Simulation summary

| Formula | Symmetry | System | Functional | Remark | Result |
|---|---|---|---|---|---|
| MgZn2S3 | I-4m2 | - | PBEsol | - | average volume per atom 20.3 Å3/atom |
| Cu4In3AlSe8 | No. 1 | mercury substitutional on indium (site 1 of 3), on 1 of 6 sublattice sites | MACE-MPA-0+D3(BJ) (machine-learned potential) | - | energy of substitution 0.81 eV |
| UReB4 | No. 65 | - | LDA+SOC | - | calculated band gap Eg 0.00 eV |
| Mn3CoSi (001) | No. 198 | 9.0 Å thick | PBEsol | doubtful | largest on-site spin moment 3.276 Bohr magnetons |